Simulation summary

beta-Ga2O3 (C2/m), C on O's site next to a vacancy of O, on the O site with 3 Ga neighbours at a mean 1.91 Å and the O site with 4 Ga neighbours at a mean 2.01 Å, net spin 1 μB at charge -1 and 0 μB at charge -2, in a metastable form at charge -2 / DD-r2SCAN (remark: one charge is never the lowest (negative U); the host also self-traps holes; such values missed their lab check) / spectral width of the emission at T = 0 K (h⁺ capture, initial q = -2): 0.50 eV
cubic BAs (F-43m), Fe on B's site, net spin 5 μB at charge 0 and 4 μB at charge -1 / HISS (remark: the spin is unsure; such values missed their lab check) / emission FWHM at 0 K for electron capture in charge state 0: 0.09 eV / spectral width of the emission at T = 0 K (h⁺ capture, initial q = -1): 0.09 eV
monoclinic HfO₂ (#14), W at an interstitial site (Wᵢ), N↑ − N↓ equivalent to 0 μB at q = +2 and 1 μB at q = +1 / HISS (remark: the host also self-traps holes; such values missed their lab check) / spectral width of the emission at T = 0 K (h⁺ capture, initial q = +1): 0.39 eV
alpha-Al₂O₃, Ga–vacancy defect pair (Ga_Al–V_O), M_tot = 0 μ_B at q = +2, M_tot = 1 μ_B at q = +1, metastable state at q = +1 / HSE (remark: one charge is never the lowest (negative U); such values missed their lab check) / emission FWHM at 0 K for electron capture in charge state +2: 0.73 eV / spectral width of the emission at T = 0 K (h⁺ capture, initial q = +1): 0.73 eV
cubic GaAs, Ag dopant on a Ga site (Ag_Ga), N↑ − N↓ equivalent to 2 μB at q = 0 and 1 μB at q = -1 / HSE (remark: such values missed their lab check) / emission FWHM at 0 K for electron capture in charge state 0: 0.10 eV / spectral width of the emission at T = 0 K (h⁺ capture, initial q = -1): 0.09 eV
zinc-blende GaP (#216), Ni dopant on a Ga site (Ni_Ga), N↑ − N↓ equivalent to 2 μB at q = -1 and 1 μB at q = -2 / DD-r2SCAN (remark: such values missed their lab check) / emission FWHM at 0 K for electron capture in charge state -1: 0.14 eV / spectral width of the emission at T = 0 K (h⁺ capture, initial q = -2): 0.15 eV
HfZrO₄ (#7), C dopant on an O site (C_O), 2Hf+2Zr-coordinated O site (mean 2.19 Å), net spin polarization 0 μB in the +2 charge state and 1 μB in the +1 charge state, +2 state taken in its metastable configuration / r²SCAN (remark: one charge is never the lowest (negative U); the host also self-traps holes; such values missed their lab check) / spectral width of the emission at T = 0 K (h⁺ capture, initial q = +1): 0.51 eV
4H-SiC, B–Mg defect pair (B_C–Mg_Si), at the h site of Si and the k site of C, spin moment 1 μB in charge state 0 and 0 μB in charge state -1 / r²SCAN (remark: one charge is never the lowest (negative U); such values missed their lab check) / emission FWHM at 0 K for electron capture in charge state 0: 0.35 eV